Calculations on a surface O atom (bonded to H and 2 Al, and to Ni of the adsorbate; donating 2 H bonds to O; level with the adsorbate-free surface's top heavy atom; one of 2 alike) beside the adsorbed product of the step O-H* + NiCp2 → O-Ni(C5H5)* + CpH on hydroxylated α-Al2O3(0001) surface with 15.3 bridging OH groups per nm² (adsorbate coverage of 0.73 per nm²) with HSE06 ΔSCF on r²SCAN+rVV10 geometries (remark: its lab check passed, but had no case like this; the product may have lower forms) yield a binding energy Eb of the oxygen 1s level with respect to the vacuum level of the surface without adsorbates (calibrated to one measured line) of 535.50 eV and an O 1s BE shift from the substrate signal of 1.34 eV. Calculations on a surface O atom (bonded to 2 H and Hf; donating an H bond to O; 0.2 Å below the adsorbate-free surface's top heavy atom) beside intact adsorbed HfCl4 on (-111) face of monoclinic-phase HfO2 hydroxylated to 2.3 terminal and 2.3 bridging OH nm⁻² with 2.3 coadsorbed H2O nm⁻² (adsorbate coverage of 0.76 per nm²) with HSE06 ΔSCF on r²SCAN+rVV10 geometries (remark: its lab check passed, but had no case like this; a bond of the surface opens) yield a binding energy Eb of the oxygen 1s level with respect to the vacuum level of the surface without adsorbates (calibrated to one measured line) of 538.78 eV and an O 1s BE shift from the substrate signal of 4.06 eV. With r²SCAN ΔSCF on r²SCAN+rVV10 geometries, we obtain for an O atom (in C9H17N2O3Zr; bonded to 2 O) of the adsorbed product of the step O-Zr(C5H5)(NMe2)2* + O3 → O-Zr(NMe2)2(C5H5O3)* (earlier: ZrCp(NMe2)3 binds at O-H and loses NMe2 as HNMe2) on α-cristobalite SiO2(101) with 4.9 single silanols per nm² (coverage 0.61 per nm²) (remark: its lab check passed, but had no case like this; the product may have lower forms; less sure, as electrons probably drifted into a level that the hole pulls down) a binding energy Eb of the oxygen 1s level with respect to the vacuum level of the surface without adsorbates (calibrated to one measured line) of 540.10 eV, an O 1s BE shift from the substrate signal of 2.13 eV and a final-state component of the O 1s CLS (referenced to the substrate line) of -1.25 eV. Calculations on a surface O atom (bonded to O and 3 La; 2.7 Å below the adsorbate-free surface's top heavy atom) beside reacted XeF2 (split into Xe (with no bond to the surface) and 2 × F (on La)) on hydroxylated h-La2O3(0001) with 10.0 OH nm⁻² (adsorbate coverage of 0.83 per nm²) with HSE06 ΔSCF on r²SCAN+rVV10 geometries (remark: its lab check passed, but had no case like this; one of several forms of this termination; the surface is metastable, as it has a lower form; other products may be lower; a little less sure, as it converged slowly) yield a binding energy Eb of the oxygen 1s level with respect to the vacuum level of the surface without adsorbates (calibrated to one measured line) of 535.03 eV. With r²SCAN ΔSCF on r²SCAN+rVV10 geometries, we obtain for a surface O atom (bonded to 2 H and Ti; donating an H bond to Br, donating an H bond to O; 0.1 Å above the adsorbate-free surface's top heavy atom) beside reacted HBr (split into Br (with no bond to the surface) and H (on O)) on anatase TiO2(001) hydroxylated to 4.7 terminal OH groups/nm² (adsorbate coverage of 0.78 per nm²) (remark: its lab check passed, but had no case like this; the real surface's full reconstruction is left out; other products may be lower) a binding energy Eb of the oxygen 1s level with respect to the vacuum level of the surface without adsorbates (calibrated to one measured line) of 537.48 eV, an O 1s BE shift from the substrate signal of 1.83 eV, an O 1s BE shift from the substrate line (initial-state part only) of 0.48 eV and a final-state component of the O 1s CLS (referenced to the substrate line) of 1.35 eV.